formula; space group; functional; result
Li3Cd2In3; Immm; r2SCAN+rVV10; "mass per unit volume 6.09 g/cm³; formation energy with respect to competing phases 42 meV/atom; cohesion energy 2.18 eV per atom; electronic density of states at the Fermi level N(E_F) 0.31 per eV per atom"
rhombohedral InGeO2; R3m; r2SCAN; "mass per unit volume 5.89 g/cm³; formation energy with respect to competing phases 268 meV/atom; cohesion energy 4.22 eV per atom; electronic density of states at the Fermi level N(E_F) 0.12 per eV per atom"
rhombohedral Bi2Sb2Se3; R-3m; r2SCAN+D4; "mass per unit volume 7.08 g/cm³; formation energy with respect to competing phases 9 meV/atom; electronic density of states at the Fermi level N(E_F) 0.02 per eV per atom"
ullmannite-type PdSbS; -; r2SCAN; "mass per unit volume 7.10 g/cm³; formation energy with respect to competing phases -46 meV/atom; cohesion energy 3.65 eV per atom; electronic density of states at the Fermi level N(E_F) 0.35 per eV per atom"
orthorhombic Zn5Rb2As4; Cmcm; r2SCAN+rVV10; "mass per unit volume 5.55 g/cm³; formation energy with respect to competing phases -7 meV/atom; cohesion energy 2.47 eV per atom"
Mn4RhS8; C2/m; r2SCAN; "mass per unit volume 4.22 g/cm³; formation energy with respect to competing phases 44 meV/atom; cohesion energy 4.03 eV per atom"
pyrochlore yttrium hafnate; -; r2SCAN+rVV10; "mass per unit volume 7.57 g/cm³; formation energy with respect to competing phases 35 meV/atom; cohesion energy 7.71 eV per atom"
orthorhombic potassium tetrathiophosphate (K3PS4); Pnma; r2SCAN; "mass per unit volume 2.11 g/cm³; formation energy with respect to competing phases -68 meV/atom; cohesion energy 3.41 eV per atom"